| Crystal | Space group | Functional | States at the Fermi level [per eV per atom] |
|---|---|---|---|
| Nb2VMo3 | P4/mmm | r2SCAN | 0.61 |
| Ba2AuUS5 | Cmc2_1, no. 36 | r2SCAN+rVV10 | 0.35 |
| Sr8PdPt2 | C2/m, no. 12 | r2SCAN | 0.51 |
| La2Cu4Al5 | Fmmm, no. 69 | r2SCAN | 0.34 |
| Ba2Pt | P4_2/mnm, no. 136 | r2SCAN | 0.35 |
| Sr6Ag3N | P21/c | r2SCAN | 0.47 |
| Y4InTe2Se | P2/m, no. 10 | r2SCAN+rVV10 | 0.42 |
| Sc3TiTa3N8 | R-3m, no. 166 | r2SCAN | 0.24 |
| Ti3Ni20B6 | Fm-3m | r2SCAN | 0.72 |
| Nb3Ru | Cmcm, no. 63 | r2SCAN | 0.59 |
| La3Cu4P4O2 | I4/mmm, no. 139 | r2SCAN | 0.27 |
| HfAgIn2 | P4/mmm, no. 123 | r2SCAN | 0.45 |
| Zr2Fe3Ni4 | C2/m | r2SCAN | 0.71 |
| Li6Ce2UN6 | P-31m | r2SCAN | 0.48 |
| La2NiNpS5 | Cmc21 | r2SCAN | 0.39 |
| YMn2Ga4 | I4/mmm, no. 139 | r2SCAN | 0.38 |
| VSi | P2_13, no. 198 | r2SCAN | 0.42 |
| Ca2MgAg3 | P-3m1, no. 164 | r2SCAN | 0.51 |
| Zr4Fe3Ru | P4/mmm | r2SCAN | 0.31 |
| La2YAg3 | P4/mmm, no. 123 | r2SCAN | 0.74 |
| HfIn | P4/mmm | r2SCAN | 0.53 |
| Cu5SnP | P4/mmm | r2SCAN | 0.25 |
| Nb3Si2 | P4/mbm, no. 127 | r2SCAN | 0.66 |
| BaCuVS3 | Cmcm, no. 63 | r2SCAN | 0.080 |
| Ni3Pd4 | C2/m, no. 12 | r2SCAN | 1.01 |
| Lu2ReB6 | Pbam, no. 55 | r2SCAN | 0.19 |
| LaCu2GeP | P4/nmm, no. 129 | r2SCAN | 0.10 |
| Sc4Ir2Ga | R-3m, no. 166 | r2SCAN | 0.50 |
| Zr5CBi3 | P6_3/mcm, no. 193 | r2SCAN | 0.67 |
| Ti5Nb5Mo2 | C2/m | r2SCAN | 1.27 |
| ScFe22B6 | Fm-3m | r2SCAN | 0.46 |
| CrMnRu2 | Amm2, no. 38 | r2SCAN | 0.67 |